Calculated properties

Q: What does GGA-PBEsol give for rutile TiO2 with 1 Si for Ti in 8 formula units ((101) film clamped to the lattice of IrO2, space group P-1, the ideal rutile cell's axes, single domain at 0 K and fixed strain) (remark: the same calculation in r2SCAN+rVV10 missed its lab check; undoped rutile TiO2 comes out much too soft)?
A: The Tr(ε_static)/3 is 113, the static k value in the film thickness direction is 141, the ε_s along a is 99.1, the ε_b(0) is 83.6 and the static dielectric tensor component ε_cc is 156.

Task: estimate the optB88-vdW//rev-vdW-DF2 result for hfac* + NH3* → Hhfac* + NH2* on Ir(111) (Hhfac: hexafluoroacetylacetone (enol), hfac: hexafluoroacetylacetonate) (remark: not checked against measurements).
Answer: ΔE_rxn (species adsorbed separately) 0.32 eV

Task: estimate the r²SCAN result for K in an interstitial position (K_i) in alpha-quartz silica (total spin moment of 0 μB in the +1 charge state and 1 μB in the 0 charge state) (remark: one charge is never the lowest (negative U); one vibration describes it poorly; from an extrapolated curve; such values missed their lab check).
Answer: S_HR in charge state 0, from the geometry of charge state +1 140

Q: What does r²SCAN give for the V_N–H complex in tungsten mononitride in Pm-3m (nearest neighbors of H: 4 W) (remark: not checked against measurements)?
A: The interstitial H–vacancy binding energy without zero-point correction (positive = attractive) is 1.14 eV and the E_b of interstitial H to the vacancy (with ZPE, E_b > 0 for attraction) is 1.12 eV.

Q: What does ωB97M-V//ωB97X-D3(BJ) give for gaseous GeCl2(OiPr) (name: dichloro(isopropoxo)germanium)?
A: The Cl 3p AO contribution to the excess-electron MO (optimized anion) is 36 %, the Ge 4s AO contribution to the excess-electron MO (optimized anion) is 28 %, the Ge 4p AO contribution to the excess-electron MO (optimized anion) is 26 %, the O 2p AO contribution to the excess-electron MO (optimized anion) is 5 % and the rms radius of the anion orbital holding the extra electron after geometry relaxation is 2.1 angstrom.

Task: estimate the harmonic transition-state theory on rev-vdW-DF2 result for the reaction Mo(PhEt)2* → Mo(cyclo[C(CHCH3)CHCHCHCHCH])(PhEt)* + H* on Mo(321) (PhEt: ethylbenzene) (remark: this method missed its lab check on barriers).
Answer: log10 k_fwd (s⁻¹) at 200 °C 9.4, log10 k_fwd (s⁻¹) at 300 °C 9.9, log10 k_fwd (s⁻¹) at 400 °C 10.3 and log10 of the fraction of gas-phase collisions with the surface that lead to reaction at 300 °C 0.0

Task: estimate the LAK on r2SCAN geometries result for a Ga atom (bonded to 5 O at 1.87 to 2.34 Å) in amorphous InGaZnO4 (defect-free quenched configuration #5) (remark: such values missed their lab check; a learned potential made the glass).
Answer: quadrupole interaction constant C_Q of the ⁷¹Ga nucleus 23.6 MHz

Q: What does rev-vdW-DF2 give for subsurface interstitial O under the Cu(110) surface (1.8 O atoms/nm², most stable site up to 2.15 Å deep)?
A: The z(O) − z(top atoms of clean surface) is -2.27 angstrom, the distance between O and the closest Cu atom is 1.96 angstrom and the Bader charge on O is -1.07 e.

Q: What does RPBE ΔSCF on r2SCAN+rVV10 geometries give for a surface Ir atom (bonded to 5 O; 1.3 Å below the surface's top heavy atom; one of 6 alike) of clean IrO2(110) slab (remark: its lab check passed, but had no case like this; the thin slab distorts)?
A: The Ir 4f7/2 binding energy shift relative to the substrate peak is -0.62 eV.

Task: estimate the harmonic transition-state theory on optB88-vdW//rev-vdW-DF2 result for splitting of SiH3SiH2* into co-products SiH3* and SiH2* on the (10-15) face of ruthenium (remark: the same calculation in rev-vdW-DF2 missed its lab check on barriers; a lower path, on which other bonds change too, may exist).
Answer: log₁₀(k_−1/s⁻¹), reverse step, per site with θ = 1 for each reacting adsorbate, T = 300 °C 4.9

Q: What does HSE give for the vacancy-F pair (Va_Ga–F_N) in wurtzite gallium nitride (charge +1, spin 1, about Cs symmetry, nucleus: Ga with 4 N at 1.93 to 1.94 Å, 1.93 Å from the atom with the most spin, mean of 2 alike) (remark: the ground state is unsure; the isotropic part lacks core polarization)?
A: The A_iso(⁶⁹Ga) is -48.8 MHz and the axial hyperfine coupling constant b of ⁶⁹Ga (with A∥ = a + 2b) is 2.07 MHz.

Q: What does transition-state theory on r2SCAN+rVV10 give for the reaction Hf(NEtMe)4 → HfC12H32N4(H)* (in which the surface's O-H bond parts, with what it took from the surface in brackets; Hf(NEtMe)4 = tetrakis(ethylmethylamido)hafnium) at a full inhibitor layer of (dimethylamino)trimethylsilane (bound by SiMe3(NMe2) + H* → SiC3H9* + C2H7N; 2.5 per nm²), less one molecule per cell, on amorphous HfO2 with 6.7 OH per nm² (1.19 nm² cell, gas at 10 Pa) (remark: not checked against measurements; crowded by its periodic images; one patch of a glass that a learned potential made; with estimated vibrations)?
A: The log10(A / s⁻¹) for the reaction from the adsorbed state at 250 °C is 9.4 and the log10 k_fwd (k_fwd in s⁻¹, adsorbed reactant) at 250 °C is 3.0.

Q: What does r2SCAN+rVV10 give for the reaction Ga (adatom) + Si (top layer) → Ga (top layer) + Si (adatom) (an adatom's exchange into the top layer) on clean Si(001)-(2×1) surface, ε_xx = ε_yy = −3.0% (A = 2.22 nm² per surface cell) (remark: a bare dimer is flat rather than buckled in some state; a structure isn't fully relaxed)?
A: The zero-point correction to the activation barrier is -0.03 eV.

Task: estimate the PBEsol + defect scattering theory result for a Ga-for-Mo substitution (Ga_Mo) in molybdenum disilicide in I4/mmm (remark: not checked against measurements; only the initial slope, as a whole at.% may add far less; may not be converged with the cell's size).
Answer: average residual resistivity per at.% over crystal directions, dilute limit 191 μΩ cm per at.%

Task: estimate the B2GP-PLYP-D3(BJ)//ωB97X-D3(BJ) result for the gas-phase dissociative ionization e⁻ + Fe(CO)2(NO) → Fe(CO)2⁺ + NO + 2 e⁻ (remark: not checked against measurements).
Answer: reaction threshold energy from thermochemistry at 0 K 7.85 eV

Q: What does B2GP-PLYP-D3(BJ)//ωB97X-D3(BJ) give for the gas-phase dissociative ionization e⁻ + Ta(OMe)5 → Ta(OMe)4 + OCH3⁺ (rearranged) + 2 e⁻ (remark: not checked against measurements)?
A: The reaction threshold energy from thermochemistry at 0 K is 11.73 eV.